With MACE-MPA-0 (machine-learned potential), we obtain for the (101) MgN2Ta surface (space group I4_1/amd) (d_slab = 11.5 Å) an E_surf of 1.99 J/m^2. Calculations on a beryllium-on-selenium substitution (Be_Se) (site 1 of 2) in ε-gallium selenide (substituted fraction x = 1/16) with optB86b-vdW (remark: doubtful: it includes the strain energy of another functional's geometry) yield a substitution energy E_sub of 3.71 eV. With DFT-r2SCAN, we obtain for the (010) Al4Ca2CuPd surface (space group Amm2) (d_slab = 10.4 Å) an average DOS within approximately ±0.2 eV of the Fermi level of 0.475 states/eV per atom. Calculations on a (010) film of Pt2Si3Ta (approximately 9 Å thick, indexed in the ordered unit cell, with Hf on the outermost Ta sites) with DFT-r2SCAN yield an average DOS within approximately ±0.2 eV of the Fermi level of 0.538 states/eV per atom. Calculations on a sheet of Pd2PtSe3Te3 (space group R3) (thickness of 4 layers) with DFT (LDA) yield an average DOS within approximately ±0.2 eV of the Fermi level of 0.402 states/eV per atom. With DFT-HSE06, we obtain for AgCa2ScTe4 (space group P2/m) a ΔH_f of -1.33 eV/atom. Calculations on the (100) surface of Y3Cu2 (space group Cmmm) (4.4 Å film) with DFT-r2SCAN yield a WF of 2.98 eV. Calculations on the (001) Al4FeLa surface (space group Pmma) (d_slab = 20.7 Å) with DFT-HSE06 yield a WF of 3.12 eV.